At the LDA level, the (0 0 1) face of B20 nickel monosilicide (11.2 Å thick film) shows a work function φ of 4.94 eV. In experiments on NiSi (Pnma), the work function is 4.84 eV (approximate value). According to r2SCAN, the (1 0 0) face of AlB2N2P (space group Imm2) (3.8 Å thick film) (remark: doubtful) has a work function φ of 5.43 eV. According to PW91, the (111) surface of NiAs2 (space group Fm-3m) (10.0 Å film) has a work function φ of 4.73 eV. At the PBE level, the (11-20) face of VWCN (space group R3m) (9.1 Å thick film) shows a work function φ of 4.45 eV. At the PBEsol level, the (111) surface of L12 ScIr3 (space group Pm-3m) (9.0 Å film) shows a work function φ of 4.64 eV. According to PBE, a thin film exposing the (111) face of Pd (palladium) (ca. 13 Å thick, outermost palladium exchanged for gold) has a work function φ of 5.19 eV. According to PBEsol, a thin film exposing the (0001) face of In (indium) (ca. 14 Å thick, outermost indium exchanged for bismuth) has a work function φ of 4.00 eV. At the MS2 level, a thin film exposing the (0001) face of Zn (zinc) (slab thickness of about 7 Å) shows a work function φ of 4.42 eV. At the r2SCAN level, the (0 0 1) face of B20-type rhodium germanide (12.1 Å thick film) shows a work function φ of 4.55 eV. At the PBE level, the (1 0 0) face of HfZr2N3 (space group C2/m) (20.6 Å thick film) shows a work function φ of 2.31 eV. According to PBEsol, the (0 1 0) face of IrPtSi2 (space group P2_1/m) (5.3 Å thick film) has a work function φ of 4.90 eV. According to LDA, the (1 1 0) face of MnCoPtNi (space group Pmm2) (8.5 Å thick film) has a work function φ of 5.03 eV.